Simulation summary

Within TASK, an In dangling bond (backed by two P and one O) with Si in place of the In near the interface of Al2O3 on In-terminated InP(001) (0.3 Å into the InP from interface 2, the lower cation-terminated (001) face of InP against Al2O3) (remark: one site in one model; one charge is only metastable; the defect moves or rebonds away from this site; a nearby site is lower; a lower state of another sort isn't counted; the same calculation in HSE06 missed its lab check) is found to have a thermodynamic charge-state transition energy (+1/0) from the valence band top of InP of 2.80 eV.